r2SCAN+U run on BaTi6O12 (P-1, #2) finished: effective electron mass at 18° to the b* axis = 3.6 m_e, electron effective mass at 8° from [1−11] = 4.9 m_e, electron effective mass at 8° from [10−1] = 14 m_e
r²SCAN run on Cd2SiAs4 (Pnma, #62) finished: incompressibility = 52 GPa
r²SCAN run on RhIrGaAl (P4mm, #99) finished: CIELAB lightness L* = 72, CIELAB a* = 1, yellowness (b*) = 1, chroma in the CIE L*a*b* colour space = 2
HSE06 run on BaAg2SnTeSe3 (P1, #1) finished: calculated energy gap = 0.86 eV
r²SCAN run on NbFeAs (F-43m, #216) finished: n(As 4p) per atom summed over filled states = 3.7, mean energy of the filled arsenic 4p states measured from the valence band edge = -4.26 eV
r²SCAN run on BaCu4As2 (Cmmm, #65) (remark: metallic, and in good metals electrons carry most of the heat) finished: K/G = 2.56, longitudinal wave speed cL = 3.89 km s⁻¹, shear-wave speed cs = 1.97 km s⁻¹, Debye sound velocity vD = 2.21 km s⁻¹, characteristic Debye temperature Θ = 249 K, minimal lattice thermal conductivity (k_min) = 0.62 W/(m K)
r²SCAN run on Y2Ni3IrSi4 (P-4m2, #115) finished: density of states at the Fermi level with spin-orbit coupling = 0.43 per eV per atom, E_coh with spin-orbit coupling = 5.63 eV/atom
r2SCAN+rVV10 run on AgTa4Se6S2 (C2/m, #12) finished: ħω_p (intraband, unscreened) = 2.04 eV, minimum unscreened ħω_p over polarizations = 0.58 eV, energy of the lowest-lying plasmon = 1.10 eV, width of the transparent window on the high-energy side of the plasmon = 0.00 eV, solar energy absorption of an opaque layer = 69 %, T_vis of a 10 nm film = 55 %
r²SCAN run on Rb2Mg(H2P2O7)2·2H2O (P-1, #2) finished: K/G = 1.82, longitudinal wave speed cL = 3.95 km s⁻¹, shear-wave speed cs = 2.22 km s⁻¹, Debye sound velocity vD = 2.47 km s⁻¹, characteristic Debye temperature Θ = 322 K, minimal lattice thermal conductivity (k_min) = 0.89 W/(m K)
r²SCAN run on SrAu3Al3 (P21/m, #11) finished: volume-normalised absorption cross-section of a small spherical particle in water over 400–700 nm = 20 μm²/μm³, volume-normalised absorption cross-section of a small spherical particle in water over 700–1350 nm = 4.0 μm²/μm³
r2SCAN+rVV10 run on C18H18Cl2F4N2Pd (P-1, #2) finished: principal EFG component Vzz at the N site = 3.18 ×10²¹ V/m², asymmetry parameter η of the N EFG tensor = 0.75, modulus of the nitrogen nuclear quadrupole coupling e²Qq/h = 1.57 MHz, highest N NQR frequency = 1.47 MHz, principal EFG component Vzz at the Cl site = 18.3 ×10²¹ V/m², asymmetry parameter η of the Cl EFG tensor = 0.15
r2SCAN+U run on BiNi2SnO6 (R3, #146) finished: electron effective mass in the ab plane = 0.73 m_e, electron effective mass along [001] = 0.62 m_e
r²SCAN run on ScFe2BC (Cmcm, #63) finished: magnetization M = 0.00 μB per atom
r²SCAN run on Zr6P2S (C2/m, #12) (remark: metallic, and in good metals electrons carry most of the heat) finished: K/G = 1.98, longitudinal wave speed cL = 6.01 km s⁻¹, shear-wave speed cs = 3.30 km s⁻¹, Debye sound velocity vD = 3.68 km s⁻¹, characteristic Debye temperature Θ = 407 K, minimal lattice thermal conductivity (k_min) = 0.97 W/(m K)
r²SCAN run on Cu2HgGeSe2S2 (C2, #5) finished: n(Ge 4p) per atom summed over filled states = 2.2, n(Se 4p) per atom summed over filled states = 4.7, mean energy of the filled selenium 4p states measured from the valence band edge = -3.65 eV, n(S 3p) per atom summed over filled states = 4.8, mean energy of the filled sulfur 3p states measured from the valence band edge = -4.21 eV
r2SCAN+rVV10 run on BaLaAuTeS2 (Cmcm, #63) finished: conduction-band effective mass along a = 0.52 m_e, electron effective mass along [001] = 1.1 m_e, electron effective mass along b = 1.6 m_e